Calculated properties

With one-shot HSE06 on r²SCAN+rVV10 orbitals and geometries, we obtain for a T-phase (P42/nmc) ZrO2 (101) film with 6 layers of metal ions and vacuum on both sides (indexed on a 3.6 × 3.6 × 5.2 Å cell, with 2 H2O taken up on each face, doped with 1 Sr for Zr and 1 O vacancy per 45 Å² cell, dopants in the second cation layer) (remark: the same calculation in r2SCAN+rVV10 missed its lab check; includes a lasting rearrangement of the host; includes a rearrangement of a face with the dopants in the middle) a segregation energy from the film's middle (negative if favorable) of -0.656 eV per Sr.